| Crystal | Case | Functional | Energy of mixing from HfSn2S5Se and HfSn2Te5Se as such sheets [meV/atom] |
|---|---|---|---|
| Sn$_{2}$HfTe$_{2}$S$_{3}$Se | 2D form | CHGNet 0.3.0 (machine-learned potential) | 13.36 |